Computed values

At the DD-RSH-CAM level, Ba$_\text{C}$ in cubic diamond (C) shows a shortest Ba–C bond length, q = +2 of 2.07 Å, a displacement of Ba from the lattice site in charge state +2 of 0.06 Å, a shortest Ba–C bond length, q = +1 of 1.93 Å, a displacement of Ba from the lattice site in charge state +1 of 0.29 Å, a shortest Ba–C bond length, q = 0 of 1.91 Å and a displacement of Ba from the lattice site in charge state 0 of 0.33 Å.